Calculated properties

formula & symmetry & case & functional & mean-field Néel temperature by linear response [K] \\
\hline
Rb2NiF4 & I4/mmm & transition: Néel & PBE+U linear response, mean field & 173 \\